1. (010)-oriented RhMg₂Ca surface (No. 62), 3.9-Å-thick slab: r²SCAN surface energy γ 0.8 J/m^2
2. (112̄0)-oriented MoW₃Ta₃ surface (No. 160), 9.0-Å-thick slab: MACE-MPA-0 (machine-learned potential) surface energy γ 2.9 J/m^2
3. (101̄0)-oriented Bi₂InPd₆ surface (No. 189), 19.5-Å-thick slab: MACE-MPA-0 (machine-learned potential) surface energy γ 0.9 J/m^2
4. (101̄1)-oriented BaNa₄As₂ surface (No. 166), 12.8-Å-thick slab: HSEsol (remark: doubtful: it includes the strain energy of another functional's geometry) surface energy γ 0.4 J/m^2
5. (110)-oriented ordered Hf₀.₈Zr₀.₂Co surface (No. 123), 8.8-Å-thick slab: HSE (remark: doubtful: it includes the strain energy of another functional's geometry) surface energy γ 2.4 J/m^2
6. (001)-oriented IrCa₄ surface (No. 141), 4.0-Å-thick slab: GGA-PBEsol surface energy γ 0.5 J/m^2
7. (100)-oriented GaRhRuTa surface (No. 119), 10.3-Å-thick slab: GGA-PBEsol surface energy γ 2.7 J/m^2
8. (112̄0)-oriented BeLiAs surface (No. 186), 7.7-Å-thick slab: rev-vdW-DF2 (remark: doubtful: it includes the strain energy of another functional's geometry) surface energy γ 1.0 J/m^2
9. (110)-oriented ZnAgHf surface (No. 107), 10.8-Å-thick slab: r²SCAN surface energy γ 1.5 J/m^2
10. (111)-oriented L12 SnNi₃ surface, 6.4-Å-thick slab: CHGNet 0.3.0 (machine-learned potential) surface energy γ 1.1 J/m^2
11. (110)-oriented AgKCsSb surface (No. 40), 10.2-Å-thick slab: r²SCAN+D3(BJ) surface energy γ 0.5 J/m^2
12. (100)-oriented NiFeCaSi₂ surface (No. 119), 7.7-Å-thick slab: GGA-PBEsol surface energy γ 1.9 J/m^2
13. (100)-oriented Al₂InNP₂ surface (No. 44), 5.6-Å-thick slab: LDA (remark: doubtful: it includes the strain energy of another functional's geometry) surface energy γ 1.1 J/m^2
14. HgCd2 (I4/mmm), (001) surface, 17.3 Å film: r²SCAN surface energy γ 0.8 J/m^2
15. (010)-oriented Pd₅Te surface (No. 65), 11.5-Å-thick slab: GGA-PBEsol surface energy γ 1.8 J/m^2
16. (001)-oriented VZnO₃ surface (No. 2), 5.0-Å-thick slab: vdW-DF-C09 (remark: doubtful: it includes the strain energy of another functional's geometry) surface energy γ 0.7 J/m^2
17. MnAu2Ga (Fm-3m), (110) surface, 4.5 Å film: GGA-PBEsol surface energy γ 1.0 J/m^2
18. (101̄0)-oriented InPtSr surface (No. 189), 13.1-Å-thick slab: LDA (remark: doubtful: it includes the strain energy of another functional's geometry) surface energy γ 1.1 J/m^2
19. (101)-oriented Ru₂LaP₂ surface (No. 139), 7.5-Å-thick slab: PET-OMat-S (machine-learned potential) surface energy γ 1.5 J/m^2
20. CaO₂ (calcium dioxide) (No. 33), (010) surface plane, 5.4-Å-thick slab: SCAN (remark: doubtful: it includes the strain energy of another functional's geometry) surface energy γ 1.5 J/m^2
21. (110)-oriented L10 CdPd surface, 10.6-Å-thick slab: r²SCAN+rVV10 (remark: doubtful: it includes the strain energy of another functional's geometry) surface energy γ 1.4 J/m^2
22. (101)-oriented BiCu₂Sc₂ surface (No. 127), 6.7-Å-thick slab: r²SCAN+SOC (remark: doubtful: it includes the strain energy of another functional's geometry) surface energy γ 1.2 J/m^2
23. (101̄0)-oriented Rh₂La surface (No. 194), 9.3-Å-thick slab: GGA-PBEsol surface energy γ 1.6 J/m^2
24. Al5As3Sb2 (R3m), (11-20) surface, 6.2 Å film: LDA (remark: doubtful: it includes the strain energy of another functional's geometry) surface energy γ 0.8 J/m^2